Calculated properties

According to DD-RSH-CAM, interstitial Fe in 4H-SiC (space group P63mc) (remark: a lower state may be missing; a further charge may be stable; this method missed its lab check) has a most positive stable charge of 2 e and a lowest charge state that is stable of -1 e.